Simulation summary

We ran GGA-PBEsol on RbY$_3$Te$_4$ (P6$_3$/mmc) and found that its density is 5.64 g cm⁻³, its decomposition energy (negative if stable) is 15 meV per atom and its total DOS at the Fermi energy is 0.42 per eV per atom.

We ran r²SCAN on corundum-type V$_2$O$_3$(01$\bar{1}$2) and found that its work function Φ is 3.88 eV. In experiments on V2O3 (R-3c), the work function is 4.9 eV (photoemission spectroscopy).